Computed values

Crystal, Case, Theory, Remark, "Electron-impact ionization rate coefficient (Maxwellian electrons, kT = 2 eV) [m³/s]", "Electron-impact ionization rate coefficient (Maxwellian electrons, kT = 3 eV) [m³/s]", "Electron-impact ionization rate coefficient (Maxwellian electrons, kT = 5 eV) [m³/s]", "Electron-impact ionization rate coefficient (Maxwellian electrons, kT = 10 eV) [m³/s]"
gaseous MoCp(OH)2, name: (cyclopentadienyl)dihydroxomolybdenum, binary-encounter-Bethe (BEB) theory on G0W0 levels//ωB97X-D3(BJ), not checked against measurements; a ground state's spin is unsure, 1.8e-15, 9e-15, 4.2e-14, 1.8e-13